r²SCAN+rVV10 run on α-cristobalite SiO2(101) with 4.9 single silanols per nm², etch step (*O)3Zr(OH) + HF(g) → (*O)3ZrF + H2O(g) (HF replacing OH; Zr in place of the reacting Si atom), 1.63 nm² cell finished: length of the newly formed Zr–F bond in the product = 1.92 Å